Crystal  Space group  System  Method  Remark  Result
first intermediate in the aqueous cleavage of the Si-O bond of Si(OH)3-OH by water  -  6 further explicit waters, in pure water, associative path; at this point: adduct  ωB97M-V/SMD//B3LYP-D4  -  bond order (Wiberg) of the Si–O linkage to the departing fragment 0.57; IAO atomic charge at the Si centre 1.87 e; net atomic charge of the leaving O from IAO population analysis -0.92 e
VN  Fm-3m  in shear on (001) along [110], other stresses relaxed  DFT-PBEsol  not checked against measurements; in r2SCAN the structure is unstable, or nearly so, even before it's strained; earlier instabilities weren't tested  γ_eng at τ_peak 38.5 %
amorphous indium zinc oxide with an atomic In:Zn ratio of 2:1  -  In atom (neighbours O at 2.06, 2.13, 2.20 and 2.21 Å; H at 1.77 Å; nearest metal Zn at 3.24 Å; 1.77 Å from the defect) at an O vacancy holding two H (charge +2; as one H on metal and a hydroxyl; the missing O was bonded to 4 In; nearest metals In at 2.1 Å, In at 2.3 Å, In at 2.3 Å, In at 2.7 Å and Zn at 3.7 Å)  LAK on r2SCAN geometries  such values missed their lab check, which had only other elements; a learned potential made the glass  ¹¹⁵In quadrupolar coupling constant C_Q -237 MHz; asymmetry ηQ of the quadrupole coupling tensor 0.17
[Co(H₃SiO₄)(H₂O)₅]²⁺(aq) ⇌ [Co(H₃SiO₄)(OH)(H₂O)₄]⁺(aq) + H⁺(aq)  -  ligand, in any protonation state: silicate  DLPNO-CCSD(T)/CBS//B3LYP-D4 plus ωB97M-V/SMD solvation with no outer waters and a literature proton hydration energy  the same calculation in ωB97M-V/SMD missed its lab check; the method's mean absolute error on like measurements is 4.4 log units  pKa (25 °C) -2.2
single Ge atom inserted into the a-Si:H network at 10 at.% H  -  mean over cells' lowest sites  HSE06 on r2SCAN geometries  not checked against measurements; a learned potential made the glass; charge or spin leaves the guest in some cells; a charge between them is left out, as it didn't stay on the guest  ε(0/2+) − Ev 0.33 eV
gas-phase dissociation Y(NH2)(OEt)2⁻ → Y(OEt)2 + NH2⁻  -  -  ωB97M-V//ωB97X-D3(BJ)  not checked against measurements  dissociation energy at 0 K 3.71 eV
the reaction N2H4* → 2 NH2* on Ru(10-15) precovered with 8.9 O per nm²  -  1.35 nm² cell  harmonic transition-state theory on optB88-vdW//rev-vdW-DF2  the same calculation in rev-vdW-DF2 missed its lab check on clean surfaces' barriers; the layer rearranges into a higher form than its reference, and a lower one may exist; the search may have missed a lower arrangement of the layer; any barrier to entering the layer is left out  base-10 logarithm of the reaction probability per incident gas molecule at 300 °C, if not blocked by the layer 0.0
copper–ligand dissociation step Cu(P(CH₃)₃)* → Cu* + P(CH₃)₃* on the Al/Cu-terminated θ-CuAl₂(101) slab  -  -  harmonic transition-state theory on optB88-vdW//rev-vdW-DF2  the same calculation in rev-vdW-DF2 missed its lab check on barriers  lg(k_fwd/s⁻¹) at 200 °C 5.1; lg(k_fwd/s⁻¹) at 300 °C 6.4; lg(k_fwd/s⁻¹) at 400 °C 7.3; log10 of the site-normalized backward rate constant in s⁻¹ at unit coverages, 300 °C 9.0
gaseous Co(CO)2(NO)(SMe2)  -  name: dicarbonyl(dimethyl sulfide)(nitrosyl)cobalt  G0W0@ωB97X-D3(BJ)//ωB97X-D3(BJ)  not checked against measurements; spin-contaminated  electron binding energy of occupied level 37, numbered downward from the highest with degenerate levels taken together 25.8 eV; electron binding energy of occupied level 38, numbered downward from the highest with degenerate levels taken together 34.6 eV; electron binding energy of occupied level 39, numbered downward from the highest with degenerate levels taken together 35.1 eV
vapor-phase conversion of Pt(CH₂CHCH₂)₂ into PtH(CH₂CHCH₂)₂Br via HBr oxidative addition  -  -  PBE0-D3(BJ)//ωB97X-D3(BJ)  the same calculation in ωB97M-V missed its lab check on activation energies  enthalpic barrier at 298 K from infinitely separated reactants along the singlet reaction path 43.5 kJ mol⁻¹
cubic Y₂O₃  Ia-3  aluminum–silicon defect pair (Al_Y–Si_Y), charge +1, C1 symmetry, local vibrational mode: the 4th highest of 5, mainly a stretch of O-Si  DFT (r2SCAN)  -  fraction of the mode's kinetic energy on an O atom 1.69 Å from the defect's Si (largest fraction among 3 such atoms) 0.50; KE(defect Si)/KE(mode) 0.18; modal KE fraction (O neighbour, 1.66 Å from defect Si) 0.16; fraction of the mode's kinetic energy on an O atom 1.69 Å from the defect's Si (2nd largest fraction among 3 such atoms) 0.07; fraction of the mode's kinetic energy on an O atom 1.69 Å from the defect's Si (3rd largest fraction among 3 such atoms) 0.04
α-Al₂O₃  R-3c  magnesium–hydrogen defect pair (Mg_Al–Hᵢ), net spin 1 μB at charge -1 and 0 μB at charge -2, in a metastable form at charge -1  HISS  one charge is never the lowest (negative U); the pair isn't bound at some charges; such values missed their lab check  emission bandwidth at 0 K for hole capture by a center of charge -2 0.93 eV
free-standing (001) slab of monoclinic (P21/c) HfO₂ with 6 cation layers  -  2×1 cell, bare, doped with 1 Be for Hf and 1 O vacancy per 53 Å² cell, dopants in the outermost cation layer  PBEsol on r2SCAN+rVV10 geometries  not checked against measurements  solution energy per beryllium atom from wurtzite BeO, releasing monoclinic HfO₂ 0.456 eV per Be; doping-induced shift of the dopant-side vacuum level relative to the far-side vacuum level -0.20 eV
amorphous Al₂O₃/amorphous InGaZnO₄ heterostructure  -  Al atom (bonded to 4 O at 1.76 to 1.86 Å and 1 F at 1.91 Å; bonded to the added F; 0.2 Å into the amorphous InGaZnO4 from the interface) at an O vacancy with added F (charge +1; 0.7 Å into the amorphous Al2O3 from the interface) in a stack  HSE06 ΔSCF  atoms' shifts narrowly missed their lab check; one small model of the interface; includes a wider rearrangement of the stack; the frozen core made Al's shifts 12% off in test molecules; the band offset between the layers probably has the wrong sign  Al 2p core-level shift with respect to the mean binding energy in the interior of a-Al₂O₃ without the defect 0.09 eV
amorphous indium zinc oxide with an atomic In:Zn ratio of 1:5  -  Zn atom (bonded to 4 O; 3.97 Å from the defect) at interstitial H (charge -1; as H on metal; nearest metals Zn at 1.6 Å, Zn at 1.7 Å, Zn at 2.4 Å, Zn at 2.5 Å and In at 3.1 Å)  HSE06 on r2SCAN geometries  such values missed their lab check; a learned potential made the glass; usually not the lowest form at this charge; the sign means little, as η is near 1  C_Q (e²qQ/h) of ⁶⁷Zn -26.4 MHz
Si  Fd-3m  Al_i at the core of the undissociated screw dislocation, Burgers vector 1/2⟨110⟩, line along ⟨110⟩, core structure: glide set, reconstructed with a double period, one defect per 15.4 Å of line  DFT (r2SCAN)  not checked against measurements  core-site defect level (0/-1) above bulk Ev 0.41 eV